{"compound": "first intermediate in the aqueous cleavage of the Ge-Cl bond of Ge(OH)3-Cl by HF", "system": "3 further explicit waters, etchant at 1 mol/L, associative path; at this point: adduct", "method": "B3LYP-D4/C-PCM", "Ge–Cl_LG distance (LG: leaving group) [Å]": 2.379, "germanium–fluorine distance in the new bond [Å]": 1.842, "entering group–reaction centre–leaving group bond angle [°]": 179}
{"compound": "first transition state in the aqueous cleavage of the Ge-Cl bond of Ge(OH)3-Cl by acid hydrolysis with H3O⁺", "system": "3 further explicit waters, etchant at 1 mol/L, associative path; at this point: Ge-O forms", "method": "B3LYP-D4/C-PCM", "Ge–Cl_LG distance (LG: leaving group) [Å]": 2.173, "magnitude of the imaginary frequency ν‡ [1/cm]": 63, "interatomic distance r(Ge-O) for the developing bond [Å]": 2.665, "∠(incoming group···central atom–leaving group) [°]": 175}
{"compound": "gaseous GeCl(OiPr)3", "method": "PBE0-D3(BJ)", "Ge-L bond length (L bound through Cl) [Å]": 2.155, "Ge-L bond length (L bound through O) [Å]": 1.739, "IAO net atomic charge on the central germanium atom [e]": 1.50, "Bader charge of the central Ge atom [e]": 2.38}
{"compound": "the product complex of the gas-phase ligand exchange GeCl4 + AlH(CH3)2 → GeHCl3 + Al(CH3)2Cl", "system": "singlet", "method": "ωB97X-D3(BJ)", "r(Ge–Cl) of the scissile bond [Å]": 3.32, "germanium-chlorine bond order from Mayer analysis for the bond that the reaction breaks": 0.09, "r(Al–H) of the scissile bond [Å]": 4.04, "aluminum-hydrogen bond order from Mayer analysis for the bond that the reaction breaks": 0.00, "distance between the Ge and H atoms that become bonded in the reaction [Å]": 1.51, "Mayer bond order of the new Ge–H bond made by the reaction": 0.91}